Re ad-cluster of 5 atoms on Rh(111) (lowest heaped or upright form) was studied in PBEsol, where its d_min(Re-Re) in the cluster equals 2.45 Å, its nearest-neighbor distance to a surface Rh atom equals 2.46 Å, its Bader charge transfer from the cluster to the support (positive when the cluster loses electrons) equals 1.10 e, its Hirshfeld net spin population N↑ − N↓ of the cluster equals 0.0 μ_B and its cluster–support adhesion energy, E_adh (gas-phase cluster fixed in the adsorbed geometry as reference, positive for binding) equals 15.65 eV.